DFT results

r²SCAN run on MoO6W (P212121, orthorhombic), element: O finished: average screening contribution to the O 1s shift = 1.09 eV